Crystal; Space group; Case; Method; Ionization energy [eV]
Al5P4As; I-4; (100) surface, 17.4 Å film; HSE06@PBE; 5.57